ordered AlAs$_{0.5}$Sb$_{0.5}$ [#25] by PET-MAD-S 1.6 (machine-learned potential) → formation energy -0.41 eV/atom
AuPSeS [#1] by r²SCAN+D4 (remark: doubtful: it includes the strain energy of another functional's geometry) → formation energy -0.13 eV/atom
YZrSnC [P-3m1] by r²SCAN+SOC → formation energy -0.78 eV/atom
Ti2PdRhZn2In2 [P-4m2] by r2SCAN → formation energy -0.42 eV/atom
PbO$_2$ [#12] by r2SCAN → formation energy -0.92 eV/atom; vs expt.: PbO2 (plattnerite, P42/mnm): formation enthalpy -277.4 kJ/mol (298.15 K)
HgAg$_2$SiS$_4$ [#121] by r2SCAN → formation energy -0.42 eV/atom
Fe$_2$Co$_2$PtNi [#123] by PET-OMat-S (machine-learned potential) → formation energy -0.02 eV/atom
Pb$_2$Ge$_3$SeTe$_4$ [#44] by LDA (remark: doubtful: it includes the strain energy of another functional's geometry) → formation energy -0.15 eV/atom
LaPt2Ag3 [P6/mmm] by HSE06 → formation energy -0.49 eV/atom
Ti$_3$Ag$_2$Ga [#123] by r²SCAN+SOC → formation energy -0.12 eV/atom
Cd3HgS2Se2 [R3m] by optB88-vdW → formation energy -0.56 eV/atom
AgHg2InSe4 [I-42m] by HSE06 → formation energy -0.43 eV/atom